GaSi₂ in No. 166 | r2SCAN | density 3.47 g/cm³ | energy above competing phases 41 meV/atom | cohesive energy 4.02 eV/atom | states at Fermi level 0.07 per eV per atom
CoPd₇Si₄ in No. 174 | r2SCAN (remark: the magnetic order is undecided) | net magnetic moment 0.0 μB per atom
Pr2Cd3Sb4 in Cmc21 | r²SCAN+rVV10 (remark: 4f levels left out) | calculated band gap 0.0 eV
Ca₃La₂Fe₂Nb₂As₂N₆S in No. 139 | PBEsol | bulk modulus 102 GPa
Nb₃N₅ in No. 63 | r²SCANh | calculated band gap 1.7 eV
NiTi₂V₂N₃ in No. 11 | r2SCAN | volume 10 Å³ per atom
CdMn₄O₅ in No. 82 | r²SCAN+U | largest atomic moment 4.02 μB | magnetisation 0.00 T | lead of parallel spins over the best other order -120 meV per magnetic atom
NaMgP in No. 129 | LAK | calculated band gap 2.6 eV
MgSn₂VO₆ in No. 148 | r²SCAN+U | volume 13 Å³ per atom
MgVO₂ in No. 141 | r²SCAN linear response | magnon speed by linear response 53.9 km/s
ScCoGa in P-62m, double counting: fixed, bands: pbesol, kelvin: 600 | PBEsol+DMFT at 600 K with a fixed double counting, paramagnetic | paramagnet's gap by DMFT 0.0 eV | mass enhancement by DMFT 1.58 | electronic heat capacity coefficient γ by DMFT, per formula unit 6.9 mJ/(mol K²) | paramagnet's largest lasting local moment along one axis by DMFT 0.37 μB | largest instantaneous local moment along one axis by DMFT 1.50 μB
Li(CF₄)₃(PF₆) in No. 2 | r²SCAN+rVV10 | formation energy -2.3 eV per atom